Calculated properties

Crystal	Space group	Case	Method	Unpaired electrons outside 4f shells (charge +1)	Unpaired electrons outside 4f shells (charge 0)	Unpaired electrons outside 4f shells (charge -1)
TbLiSe₂	R3̄m	Mg_Tb	r2SCAN with HSE06 band edges	0.00	1	0.00